{"formula": "Li4NH", "sg": "I41/a", "xc": "r2SCAN meta-GGA", "electron effective mass in the ab plane [m0]": 0.57, "electron effective mass along [001] [m0]": 0.46}
{"formula": "KTlZnF6", "sg": "P-31c", "xc": "r2SCAN meta-GGA", "electron effective mass in the ab plane [m0]": 0.78, "electron effective mass along [001] [m0]": 1.2}
{"formula": "Y2IrO6", "sg": "P4_2/mnm", "xc": "r2SCAN meta-GGA", "electron effective mass in the ab plane [m0]": 3.1, "electron effective mass along [001] [m0]": 2.1}
{"formula": "K2Am2Ti3O10", "sg": "Fmm2", "xc": "r2SCAN meta-GGA", "conduction-band effective mass along a [m0]": 4.0, "electron effective mass along [001] [m0]": 5.9}
{"formula": "SnSO4 (stannous sulfate)", "sg": "Pnma", "xc": "r2SCAN+rVV10", "conduction-band effective mass along a [m0]": 0.66, "conduction-band effective mass along b [m0]": 1.1, "electron effective mass along [001] [m0]": 1.1}
{"formula": "C20H18I4N4O2", "sg": "P-1", "xc": "r2SCAN+rVV10", "conduction-band effective mass along a [m0]": 0.048, "electron effective mass at 6° from c* [m0]": 8.8, "m_e* (⊥ ac) [m0]": 50}
{"formula": "Ca3Ge2As4", "sg": "P21/c", "xc": "r2SCAN meta-GGA", "electron eff. mass (13° off the (100) normal) [m0]": 0.33, "effective electron mass at 13° to the c direction [m0]": 0.71, "conduction-band effective mass along b [m0]": 1.9}
{"formula": "(C10H10N2)(C4O4)", "sg": "P-1", "xc": "r2SCAN+rVV10", "conduction-band effective mass along a [m0]": 5.3}
{"formula": "Rb3IO4", "sg": "Imm2", "xc": "r2SCAN meta-GGA", "electron effective mass along [001] [m0]": 0.86, "conduction-band effective mass along a [m0]": 0.90, "conduction-band effective mass along b [m0]": 15}
{"formula": "IrSF", "sg": "P3m1", "xc": "r2SCAN+rVV10", "electron effective mass in the ab plane [m0]": 2.0, "electron effective mass along [001] [m0]": 1.5}
{"formula": "Ga3AlN4", "sg": "Cm", "xc": "r2SCAN meta-GGA", "electron eff. mass (7° off the (100) normal) [m0]": 0.22, "conduction-band effective mass along b [m0]": 0.23, "effective electron mass at 7° to the c direction [m0]": 0.24}
{"formula": "BaTi8O16", "sg": "P-1", "xc": "r2SCAN+U", "conduction-band effective mass along a [m0]": 4.2, "effective mass of electrons (7° from the normal to the a–c plane) [m0]": 15, "electron effective mass at 9° from c* [m0]": 40}
{"formula": "LaTiNbO6", "sg": "C2", "xc": "r2SCAN meta-GGA", "effective electron mass at 2° to the c direction [m0]": 3.5, "electron eff. mass (2° off the (100) normal) [m0]": 8.1, "conduction-band effective mass along b [m0]": 8.8}
{"formula": "Ag2NbV2S6", "sg": "P-1", "xc": "r2SCAN meta-GGA", "electron effective mass along an axis tilted 20 degrees from [110] [m0]": 1.9, "electron effective mass along an axis tilted 25 degrees from [1−10] [m0]": 2.3, "electron effective mass along an axis tilted 12 degrees from [1−1−1] [m0]": 4.2}
{"formula": "NiNbO4", "sg": "I4_1md", "xc": "r2SCAN+U", "electron effective mass in the ab plane [m0]": 8.2, "electron effective mass along [001] [m0]": 3.8}
{"formula": "C22H15NOS", "sg": "P-1", "xc": "r2SCAN+rVV10", "electron effective mass along an axis tilted 10 degrees from [1−10] [m0]": 6.2, "electron effective mass along an axis tilted 10 degrees from [110] [m0]": 9.8, "electron effective mass at 9° from c* [m0]": 21}
{"formula": "HgCoPuO6", "sg": "P-31c", "xc": "r2SCAN+U", "electron effective mass in the ab plane [m0]": 5.4, "electron effective mass along [001] [m0]": 7.4}
{"formula": "Ba4CoRe2O12", "sg": "R-3m", "xc": "r2SCAN+U", "electron effective mass in the ab plane [m0]": 2.0, "electron effective mass along [001] [m0]": 3.5}
{"formula": "CmBr4", "sg": "P-1", "xc": "r2SCAN+rVV10", "electron effective mass along an axis tilted 18 degrees from [1−10] [m0]": 5.7, "conduction-band effective mass at 19° to the b direction [m0]": 44}
{"formula": "Li4CrMoO6", "sg": "C2", "xc": "r2SCAN+U", "conduction-band effective mass along a [m0]": 3.3, "conduction-band effective mass along b [m0]": 7.9}
{"formula": "K3Rh3NpS8", "sg": "R-3m", "xc": "r2SCAN meta-GGA", "electron effective mass in the ab plane [m0]": 0.50, "electron effective mass along [001] [m0]": 1.1}
{"formula": "Tl3Tb2DySe6", "sg": "C2/m", "xc": "r2SCAN+rVV10", "conduction-band effective mass along a [m0]": 0.49, "conduction-band effective mass along b [m0]": 0.51, "conduction-band effective mass normal to the (001) plane [m0]": 4.8}
{"formula": "LiNbO2", "sg": "R3m", "xc": "r2SCAN meta-GGA", "electron effective mass in the ab plane [m0]": 2.4, "electron effective mass along [001] [m0]": 5.3}
{"formula": "RbK(BH4)2", "sg": "R-3m", "xc": "r2SCAN meta-GGA", "electron effective mass in the ab plane [m0]": 0.63, "electron effective mass along [001] [m0]": 0.62}
{"formula": "C10H12O3", "sg": "P-1", "xc": "r2SCAN+rVV10", "conduction-band effective mass at 6° to the b direction [m0]": 1.2, "electron effective mass at 10° from c* [m0]": 2.8, "electron eff. mass (11° off the (100) normal) [m0]": 8.5}
{"formula": "KTl2ZnF5", "sg": "Immm", "xc": "r2SCAN meta-GGA", "conduction-band effective mass along a [m0]": 0.47, "conduction-band effective mass along b [m0]": 0.67, "electron effective mass along [001] [m0]": 4.0}
{"formula": "ordered Ba0.5Sr0.5O", "sg": "R-3m", "xc": "r2SCAN meta-GGA", "electron effective mass in the ab plane [m0]": 0.51, "electron effective mass along [001] [m0]": 0.56}
{"formula": "Sn(SO4)2·2H2O", "sg": "P2_1/c", "xc": "r2SCAN+rVV10", "conduction-band effective mass normal to the (001) plane [m0]": 0.69, "conduction-band effective mass along a [m0]": 0.90, "conduction-band effective mass along b [m0]": 1.1}
{"formula": "C20H12AgN3O3", "sg": "P-1", "xc": "r2SCAN+rVV10", "conduction-band effective mass at 3° to the b direction [m0]": 0.98, "electron effective mass at 6° from c* [m0]": 9.8, "electron effective mass in a direction tilted 14 degrees from the a axis [m0]": 46}
{"formula": "C15H10BrFO", "sg": "P-1", "xc": "r2SCAN+rVV10", "effective mass of electrons (13° from the normal to the a–c plane) [m0]": 1.9, "electron effective mass in a direction tilted 13 degrees from the a axis [m0]": 13}
{"formula": "CaLaAgTeSe2", "sg": "Cmcm", "xc": "r2SCAN+rVV10", "conduction-band effective mass along a [m0]": 0.49, "electron effective mass along [001] [m0]": 1.3, "conduction-band effective mass along b [m0]": 2.2}
{"formula": "K3LiCr2Cl9", "sg": "P-3m1", "xc": "r2SCAN+U", "electron effective mass in the ab plane [m0]": 0.86, "electron effective mass along [001] [m0]": 1.6}